Simulation summary

oxygen-deficient Al-doped rutile TiO2 (2 Ti-site Al and 1 O vacancy in 8 f.u.), film orientation: (101), biaxial strain: 0%, space group: Cm, configuration: lowest in energy found by r2SCAN+rVV10 (remark: not checked against measurements) → mean bond length of Al 1.873 Å, shortest bond of Al 1.781 Å, effective coordination number of Al 5.4, largest displacement of Al from its ideal site 0.29 Å, mean bond length of Ti 1.927 Å, shortest bond of Ti 1.750 Å
180° domain wall on the (21-30) plane in wurtzite AlN, at -4% biaxial strain transverse to the polar axis, IDB* domain wall, kink-to-kink distance 2½ cells, step carried by the kinks already present by r2SCAN+rVV10 → mean bond length of Al (inside a domain) 1.851 Å, mean bond length of Al (at the wall) 1.840 Å, mean bond length of Al (at the moving wall's transition state) 1.836 Å